Calculations on the point defect Sb_S in zinc-blende BeS (site fraction 1/27) with PBEsol (remark: doubtful: the moment doesn't fit the electron count, so bands are partly filled on this k-mesh) yield a net spin moment of the cell of 0.778 μB and a largest spin moment on one atom of 0.148 μB. Calculations on the point defect Ge_N (site 5 of 7) in rhombohedral AlIn6N7 [R3m, rhombohedral] (14.3% Ge doping) with LDA (remark: doubtful) yield a net spin moment of the cell of 0.156 μB and a largest spin moment on one atom of 0.054 μB. Calculations on Fe substituting for Ag in orthorhombic AgCNS [Pnnm] (1 in 8) with rVV10+U+SOC yield a net spin moment of the cell of 2.999 μB, a largest spin moment on one atom of 2.762 μB and a largest orbital moment on one atom, in size of 0.083 μB. Calculations on the point defect Va_Al⁰ in orthorhombic AlGa2N2P [Imm2, orthorhombic] (30-atom simulation cell) with mBEEF yield a net spin moment of the cell of 1 μB and a largest spin moment on one atom of 0.271 μB. Calculations on the point defect Te_S in trigonal CrRbS2O8 [P-3, trigonal] (site fraction 1/6) with r2SCAN yield a net spin moment of the cell of 9 μB and a largest spin moment on one atom of 2.537 μB. With r2SCAN, we obtain for the point defect In_Ir in rhombohedral CuRhIrBa [R3m, rhombohedral] (site fraction 1/8) (remark: doubtful) a net spin moment of the cell of 5.974 μB. With Hartree-Fock, we obtain for the point defect Se_Ge in orthorhombic CuGeO3 (25% Se doping) (remark: not the ground state) a net spin moment of the cell of 4 μB and a largest spin moment on one atom of 0.940 μB. Calculations on the point defect Ge_As (5-fold site) in orthorhombic As2S3 [Pnma, orthorhombic] (6.25% Ge doping) with r2SCAN+D3(BJ) yield a net spin moment of the cell of 1 μB and a largest spin moment on one atom of 0.186 μB. With optB88-vdW, we obtain for the point defect Cr_Ti in ramsdellite TiO2 (site fraction 1/8) a net spin moment of the cell of 2 μB and a largest spin moment on one atom of 1.852 μB. With r2SCAN, we obtain for the point defect Pb_Al (site 3 of 5) in rhombohedral Al5Ga2Sb7 [R3m, rhombohedral] (20% Pb doping) (remark: doubtful: the moment doesn't fit the electron count, so bands are partly filled on this k-mesh) a net spin moment of the cell of 0.568 μB and a largest spin moment on one atom of 0.123 μB. With HLE17, we obtain for Se substituting for Cl in CsVCl6 [F-43m] (1 in 24) a net spin moment of the cell of 1 μB and a largest spin moment on one atom of 0.856 μB. With HISS, we obtain for the point defect Bi_S in a sheet of GdSI (site fraction 1/12) (remark: doubtful: the run may have ended in a false, metastable or unconverged electronic or spin state) a net spin moment of the cell of 85 μB. Calculations on the point defect Ag_Zn in ilmenite-type TiZnO3 (site fraction 1/8) with LDA yield a net spin moment of the cell of 1 μB and a largest spin moment on one atom of 0.387 μB. With AM05, we obtain for the point defect Sb_S (site 3 of 3) in orthorhombic Pb6S5Se [Pmmm, orthorhombic] (site fraction 1/10) (remark: doubtful) a net spin moment of the cell of 0.007 μB and a largest spin moment on one atom of 0.000 μB. Calculations on the point defect Va_Na⁰ (site 2 of 2) in rhombohedral AcNa2KI6 [R3, rhombohedral] (30-atom simulation cell) with r2SCAN yield a net spin moment of the cell of 1 μB and a largest spin moment on one atom of 0.126 μB. Calculations on the point defect Zn_Al (site 2 of 2) in rhombohedral Al4Ga3N7 [R-3m, rhombohedral] (6.25% Zn doping) with MS-PBEl yield a net spin moment of the cell of 1 μB and a largest spin moment on one atom of 0.136 μB. Calculations on Mo substituting for Ta in Ca2LaTaO6 [R-3] (1 in 7) with PBEsol yield a net spin moment of the cell of 1 μB and a largest spin moment on one atom of 0.515 μB. Calculations on the point defect Li_Ge in cubic Fe3Ge [Pm-3m, cubic] (site fraction 1/8) with PBEsol (remark: doubtful) yield a net spin moment of the cell of 52.29 μB. With r2SCAN+D3(BJ), we obtain for Ta substituting for V in 1T-VTe2 [P-3m1] (1 in 9) (remark: doubtful) a net spin moment of the cell of 11.22 μB. With r2SCAN, we obtain for the point defect Au_Cd (site 1 of 2) in rhombohedral HgCd2Se3 [R3, rhombohedral] (site fraction 1/8) (remark: doubtful) a net spin moment of the cell of 0.481 μB and a largest spin moment on one atom of 0.105 μB. With PBEsol, we obtain for the point defect Hf_Ta in wolframite-type TaScO4 [P2/c, monoclinic] (site fraction 1/4) a net spin moment of the cell of 0.996 μB and a largest spin moment on one atom of 0.120 μB. Calculations on P substituting for O (site 2 of 4) in MgZrTa2O8 [P2] (1 in 16) with r2SCAN yield a net spin moment of the cell of 1 μB. Calculations on the point defect Al_Sn in monoclinic WSnO5 [C2, monoclinic] (site fraction 1/4) with optB86b-vdW yield a net spin moment of the cell of 1 μB and a largest spin moment on one atom of 0.547 μB. With r2SCAN, we obtain for the point defect Va_P⁰ in tetragonal Zn2AcPN4 [I-42m, tetragonal] (32-atom simulation cell) a net spin moment of the cell of 5 μB and a largest spin moment on one atom of 0.807 μB.